PBEsol ΔSCF on r²SCAN+rVV10 geometries predicts that an O atom (bonded to H and S; donating an H bond to O) of intact adsorbed MeSO3H on dehydrated amorphous SiO2 with strained, exposed Si sites and 1.4 free OH/nm² (0.69 nm⁻² coverage) (remark: its lab check passed, but had no case like this; one small patch, and a learned potential made the glass; the surface is metastable, as it has a lower form; at best metastable, as a reacted form is lower) has an O 1s core-electron binding energy (CEBE) from the adsorbate-free substrate's vacuum level on a scale anchored to one measured line of 540.27 eV and a XPS chemical shift of O 1s from the substrate component of 2.09 eV.